Formula, System, Theory, Remark, "Infrared intensity (per cell, field normal to the surface) [km/mol]"
a-SiO2 (4.1 OH/nm²), "band of the antisymmetric C-H stretch of CH3 bonded to N (4 modes per cell) at the reacting site after the step O-H* + O-Hf(NEtMe)3* → (O)2Hf(NEtMe)2* + HNEtMe (earlier: Hf(NEtMe)4 binds at O-H and loses NEtMe as HNEtMe), 1.5 nm² cell", rev-vdW-DF2, "not checked against measurements; one small patch, and a learned potential made the glass; the product may have lower forms", 58